First-principles data

[vdW-DF-cx] In2HfCl2Br4 (001) (C2/m), 17.9 Å film (remark: doubtful: it includes the strain energy of another functional's geometry): γ_surf = 0.1 J m-2
[HSEsol] Nb5Se4 (101) (I4/m), 9.7 Å film: density of states N(E) averaged over approximately EF ± 0.2 eV = 0.474 states/eV per atom
[optPBE-vdW] ScMn3Ni8 (P3m1), copper-for-nickel substitution (Cu_{Ni}) (site 1 of 4), 1 in 24 (remark: doubtful: it includes the strain energy of another functional's geometry): energy of substitution = 0.3 eV
[DFT (PBEsol)] nickel(II) selenite (NiSeO3) (Pnma), (100) slab, 11.7 Å film (remark: not the ground state): ionization energy = 6.2 eV